Calculated properties

1. fluorine substituting for oxygen in amorphous InGaZnO4 generated with a cooling rate of 3 K/ps, O site, originally CN = 3 with r(O–Ga) = 1.89, 1.89, 1.92 Å: DD-PBE0 (remark: a learned potential made the glass; not checked against measurements; one site in one model; includes a lasting rearrangement of the glass) Fermi level, counted upwards from the conduction band minimum, at which the ion takes two electrons and parts into a neutral O vacancy and a distant ion (charge +1) 0.54 eV
2. one Cl atom replacing one O atom in amorphous Ga-Zn oxide (Ga:Zn atomic ratio 1:1), on a host O site, original nearest neighbours Ga (1.86 Å), Ga (1.87 Å) and Zn (1.93 Å): HSE06 (relaxed in HSE06) (remark: a learned potential made the glass; not checked against measurements; one site in one model) Fermi level, counted upwards from the conduction band minimum, at which the ion takes two electrons and parts into a neutral O vacancy and a distant ion (charge +1) -0.44 eV